Simulation summary

Calculations on MgZnSe2 (Pmc21) with LDA yield a m_e* of 0.14 mₑ.